{"compound": "beta-LiAlSiO4", "space_group": "P6422", "method": "r²SCAN+rVV10", "remark": "without LO-TO splitting", "ω_max(Γ) [cm^-1]": 1112}
{"compound": "KCo2Se2", "space_group": "I4/mmm", "method": "r²SCAN+rVV10", "solar absorptivity of a planar surface [%]": 73, "plasmonic quality factor −ε_1/ε_2 at 633 nm": 0.00, "optical reflectivity at a wavelength of 633 nm [%]": 29, "luminous transmittance in daylight (10 nm film) [%]": 53, "variation of reflectance R with polarisation at 633 nm [points]": 9}